Relaxed structures from a DFT study of MoF6 adsorbed on fluorinated bixbyite Y2O3(111), with 3.1 bridging F per nm²

They can include metastable forms and reference structures, such as a clean host or a free molecule. Learned potentials proposed many of the starting structures, and made any amorphous part.

A slab (F18MoO66Y48), relaxed in r2SCAN+rVV10 with the first 43 atoms held:
133
Lattice="14.9658 0 0 -7.4829 12.9608 0 0 0 30" pbc="T T F"
F 4.047 0.017 5.001
F 12.923 3.493 5
F 5.474 9.456 5.006
F 0.049 6.609 5.212
F -1.782 9.61 5.212
F 1.732 9.696 5.212
O 3.622 6.319 5.573
O -3.82 6.661 5.574
O 0.197 12.935 5.573
O 10.936 0.109 5.799
O 9.258 3.16 5.781
O 2.113 3.43 5.799
O 5.593 3.358 5.781
O 7.597 6.435 5.781
O 9.4 9.412 5.8
Y -1.974 5.538 6.064
Y 3.67 8.479 6.064
Y -1.698 11.896 6.064
Y 3.773 2.04 6.223
Y 7.346 2.067 6.154
Y 11.31 2.242 6.223
Y 9.499 5.325 6.154
Y 5.602 5.561 6.154
Y 7.366 8.671 6.223
Y 0 8.637 6.348
Y 1.764 5.469 6.401
Y -3.626 8.694 6.401
Y 1.86 11.75 6.401
Y 0.272 2.369 6.498
Y -5.563 11.536 6.499
Y 5.291 12.004 6.497
O 1.866 0.789 6.745
O 13.347 1.215 6.743
O 7.237 10.947 6.746
O 5.519 0.789 7.097
O 11.52 4.381 7.097
O -0.263 4.499 7.071
O 5.409 7.783 7.095
O 3.713 10.479 7.072
O -3.451 10.934 7.072
O -1.658 7.551 7.281
O 1.77 7.746 7.28
O -0.112 10.617 7.281
O 7.568 2.33 8.306
O 5.669 5.234 8.337
O 9.15 5.407 8.313
O 11.032 1.946 8.463
O 3.654 2.455 8.493
O 7.758 8.561 8.477
O 2.064 5.156 8.636
O -4.048 8.602 8.607
O 1.994 12.156 8.603
O 0.246 2.138 8.705
O -5.75 11.668 8.707
O 5.508 12.106 8.71
Y 2.117 0.938 9.088
Y 13.097 1.365 9.089
Y 7.235 10.659 9.092
Y 5.627 1.352 9.188
Y 10.981 4.198 9.197
Y 5.818 7.408 9.214
Y 0.01 4.321 9.281
Y -3.735 10.786 9.274
Y 3.734 10.811 9.283
Y 7.473 4.313 9.377
Y 9.136 1.218 9.468
Y 1.868 7.318 9.495
Y 9.347 7.3 9.466
Y -2.089 7.685 9.498
Y 0.218 10.936 9.492
Y 3.977 4.457 9.572
O -0.211 6.48 9.865
O 1.979 9.545 9.868
O -1.758 9.901 9.862
O 4.029 0.006 9.962
O 12.936 3.482 9.988
O 5.483 9.462 9.984
O 7.199 0.052 10.153
O 11.337 6.208 10.151
O 3.896 6.716 10.237
O 5.788 3.223 10.448
O 9.257 3.38 10.393
O 7.36 6.304 10.466
O 13.199 0.887 11.328
O 1.649 1.118 11.314
O 7.626 11.016 11.304
O 0.32 4.078 11.458
O -4.051 10.649 11.467
O 3.805 11.174 11.47
O 9.565 0.815 11.553
O 9.517 7.847 11.576
O 3.575 4.369 11.769
O 1.564 7.558 11.831
O -1.791 7.802 11.808
O 0.163 10.62 11.798
Y -0.203 6.216 12.116
Y 2.171 9.765 12.121
Y -1.98 9.997 12.115
Y 0.008 0.013 12.249
Y -1.748 3.147 12.188
Y 5.627 9.856 12.186
Y -3.882 12.848 12.154
Y -3.646 6.59 12.385
Y 0.106 12.838 12.378
Y 11.334 0.153 12.535
Y 3.366 6.565 12.495
Y 9.2 9.765 12.54
Y 9.342 3.047 12.55
Y 1.977 3.103 12.563
Y 5.486 3.089 12.628
Y 7.896 6.625 12.564
O -2.016 5.185 12.816
O 9.6 5.255 12.793
O 3.938 8.663 12.818
O -1.955 12.135 12.789
O 7.367 2.013 12.87
O 3.779 1.876 13.011
O 11.354 2.314 13.034
O 7.339 8.736 12.982
O 5.599 6.526 13.304
F -0.025 2.047 13.4
F 5.764 11.898 13.385
F -5.693 11.984 13.39
F 1.591 5.299 13.459
F -3.817 8.789 13.5
F 2.041 11.861 13.484
F 6.936 4.603 13.618
F 4.673 4.26 14.485
Mo 5.666 5.89 14.934
F 3.778 6.347 14.948
F 7.464 6.597 14.936
F 6.383 4.692 16.161
F 5.539 7.172 16.237
